At the TM level, a (010) slab of La₂PtSi₂ (space group C2/m) (6.4 Å thick film) (remark: doubtful: it includes the strain energy of another functional's geometry) shows a surface formation energy of 1.5 J/m^2. According to optPBE-vdW, a (110) slab of Y₂Cu₂Ga (space group Cmmm) (7.7 Å thick film) (remark: doubtful: it includes the strain energy of another functional's geometry) has a surface formation energy of 1.4 J/m^2. According to HSE06, ordered HgSe₀.₅Te₀.₅ (space group Fdd2) has a calculated bandgap of 0.0 eV. According to r2SCAN+D3(BJ)-ATM, a (110) slab of RhO₂ (rhodium dioxide) (space group Pa-3) (10.2 Å thick film) has a work function φ of 5.7 eV. At the r2SCAN+rVV10 level, the point defect Pt_{Ir} (next to 1 Co and 6 La) in La₆Ir₂CoAu (space group R3) (1 of 6 replaced) shows a density of states within about 0.4 eV of the Fermi energy of 0.792 states/eV per atom. According to PBEsol, Cs₂YbBr₄ (space group I4/mmm) has a ΔEf of -2.1 eV atom⁻¹. According to HSE06, the point defect Se_{Ru} in RuAl₂ (space group Fddd) (1 of 8 replaced) has a calculated energy of the lowest unoccupied state relative to the highest occupied state of 0.194 eV. According to HSE06, Ag₂La₄HgSn (space group Pmmm) has a bulk modulus B of 52 GPa. According to r²SCAN, the point defect Ga_{Hg} (2-fold site) in Hg₂OCl (space group P-1) (1 of 16 replaced) (remark: doubtful) has an energy of substitution of -1.3 eV. According to DSH, Nb substituting for Ca in CaF2 (space group Fm-3m) (12.5% Nb) (remark: doubtful: a missing or small moment may come from starting with too little spin, or none) has a total magnetic moment per cell of 1 μB and a highest spin moment of any atom of 0.822 μB. According to HSE06, the point defect Sc_{Ni} in spinel nickel germanate (1 of 8 replaced) (remark: doubtful: the moment doesn't fit the electron count, so bands are partly filled on this k-mesh) has a calculated maximum bandgap in the neighbourhood of the Fermi energy of 3.498 eV, a calculated energy of the lowest unoccupied state relative to the highest occupied state of 0.000 eV, a total magnetic moment per cell of 13.25 μB and a highest spin moment of any atom of 1.726 μB. At the HSE03 level, a (100) slab of Cs₂PdHgCl₆ (space group I4/mmm) (3.7 Å thick film) shows a calculated bandgap of 2.9 eV. At the HISS level, AlB₂NSb₂ (space group Cm) (remark: doubtful: the average over energy may be far from the value at the Fermi level itself, and can even change the other way) shows a density of states within about 0.4 eV of the Fermi energy of 0.024 states/eV per atom. According to WC, the neutral point defect Sb_{Bi} in Ca₄Bi₂Sb (space group I-42d) (28 atoms per supercell) has a density of states within about 0.4 eV of the Fermi energy of 0.600 states/eV per atom. At the MGGAC level, a (10-11) slab of PtAg₂ (space group P-3m1) (11.4 Å thick film) shows a density of states within about 0.2 eV of the Fermi energy of 0.362 states/eV per atom. According to PET-OMat-S (machine-learned potential), EuFe2Si2 (space group I4/mmm) has a bulk modulus B of 95 GPa. According to r²SCAN, a (100) slab of ordered InP₀.₄As₀.₆ (space group I-4m2) (6.4 Å thick film) has an EA of 4.4 eV. At the r2SCAN+rVV10 level, a (100) slab of Cu₃SbTe₄ (space group I-42m) (15.1 Å thick film) shows a density of states within about 0.2 eV of the Fermi energy of 0.480 states/eV per atom. At the MACE-MPA-0 (machine-learned potential) level, the point defect I_{Te} in A15 Nb₃Te (1 of 8 replaced) shows an energy of substitution of 2.7 eV. At the WC level, a (11-20) slab of Rb₂RhF₆ (space group P-3m1) (5.9 Å thick film) shows an ionization potential (IP) of 5.4 eV. According to r²SCAN, Fe4ZnGa (space group C2/m) has a density of states within about 0.2 eV of the Fermi energy of 0.335 states/eV per atom, a spin polarization ratio near the Fermi energy of -10.62 % and a highest spin moment of any atom of 2.591 μB. At the SCAN+rVV10 level, MnFe2Ni3 (space group P4/mmm) shows a total magnetic moment per atom of 1.8 μB/atom. According to PET-OMat-S (machine-learned potential), VAl₁₂ (space group Im-3) has a G_Hill of 42.52 GPa, a polycrystalline Young's modulus (Hill) of 108.2 GPa, a single-crystal elastic constant C11 of 132.3 GPa, a single-crystal elastic constant C12 of 52.98 GPa, a single-crystal elastic constant C44 of 44.54 GPa and a VRH Poisson's ratio of 0.273. According to PBEsol+DMFT, the point defect Ru_{Cu} in stannite copper cadmium tin selenide (1 of 8 replaced) has a highest long-lived on-site d-electron moment in the paramagnetic (PM) phase of 1.927 μB and a largest equal-time local magnetic moment of any d shell of 2.234 μB.